DFT results

Crystal & System & Method & Remark & E$_{ad}$ (negative values indicate attraction to the surface) [eV] \\
\hline
SiMe3(NHSiMe3) adsorbed on bare Ge(100), with buckled dimers (p(2×2)) & coverage 0.78 per nm², intact & RPBE-D3//r2SCAN+rVV10 & the same calculation in r2SCAN+rVV10 missed its lab check & -0.47 \\
H2S adsorbed on bare Ir(111) & coverage 0.98 per nm², intact & RPBE & the same calculation in r2SCAN+rVV10 missed its lab check; at best metastable, as a reacted form is lower in r2SCAN+rVV10 & -0.51 \\
HfF$_4$ adsorbed on the hydrogen-terminated Si$_{0.5}$Ge$_{0.5}$(100) surface with a (2×1) dimer reconstruction and a single H on each dimer atom & coverage 0.82 per nm², intact & rev-vdW-DF2//r2SCAN+rVV10 & not checked against measurements; one random arrangement of the alloy & -0.45 \\
SiH$_4$ adsorbed on the α-quartz SiO$_2$(0001) surface bearing 9.7 F atoms per nm² & coverage 0.70 per nm², intact & HSE06-D3//r2SCAN+rVV10 & not checked against measurements & -0.19 \\